First-principles data

formula & space group & method & density ρ [g/cm3] & formation energy ΔEcp relative to the most competing phases [meV atom⁻¹] \\
\hline
GaVO4 & #20 & r2SCAN+D4 & 3.13 & 63 \\